{"compound": "orthorhombic samarium manganite", "method": "r²SCAN+U fit to orders, Monte Carlo", "T_C from J_ij fitted to energies of spin configurations [K]": 132}
{"compound": "Ba2MoO5", "space_group": "Pnma, No. 62", "method": "r²SCAN+rVV10", "formation energy [eV atom⁻¹]": -2.88}
{"compound": "CaMn3V4O12", "space_group": "C2/m, No. 12", "method": "r²SCAN+U", "bulk modulus [GPa]": 211}
{"compound": "CaAl2ThO6", "space_group": "R32", "method": "HSE06", "formation energy [eV atom⁻¹]": -3.38}
{"compound": "GaAlO3", "space_group": "R32, No. 155", "method": "r2SCAN", "total magnetic moment per atom [μB/atom]": 0.00}
{"compound": "V4Cr2C3H3", "space_group": "C2/m", "method": "r2SCAN", "formation energy [eV atom⁻¹]": -0.32}
{"compound": "Cr2SbO6", "space_group": "P42/mnm, No. 136", "method": "r2SCAN", "total magnetic moment per atom [μB/atom]": 0.56}
{"compound": "CaSc5O3", "space_group": "P-3m1, No. 164", "method": "r2SCAN", "total magnetic moment per atom [μB/atom]": 0.00}